crystal	symmetry	measured	method	result
NaLiCuPO4	#171	-	DFT-HSE06	calculated bandgap energy 4.42 eV
Mn5O8	Pmn21	Mn5O8 (phase not stated): density = 4.85 g/cm³ (293 K)	r2SCAN+U	crystallographic density D_x 4.84 g/cm^3; formation energy ΔE_cp relative to the most competing phases 9 meV per atom
BaAlTaO5	#64	-	DFT-r2SCAN	shear modulus of elasticity 57 GPa; Young's modulus (Y) 145 GPa
Pb2Bi2Cu2O4TeSe	#129	-	r2SCAN+rVV10	calculated bandgap energy 0.00 eV
2H-tantalum(IV) sulfide	-	density = 6.86 g/cm³ (hexagonal); TaS2 (phase not stated): cohesive energy = 5.87 eV per atom	r2SCAN+rVV10	crystallographic density D_x 6.96 g/cm^3; formation energy ΔE_cp relative to the most competing phases -18 meV per atom; atomisation energy per atom 6.05 eV atom⁻¹
AlGeTe	#166	-	vdW-DF3-opt2	E_form -0.28 eV atom⁻¹
AuSbF6	P-1	-	r2SCAN+rVV10	crystallographic density D_x 6.03 g/cm^3; formation energy ΔE_cp relative to the most competing phases 60 meV per atom; atomisation energy per atom 3.47 eV atom⁻¹
Li2PaBr6	#58	-	DFT-HSE06	calculated bandgap energy 3.35 eV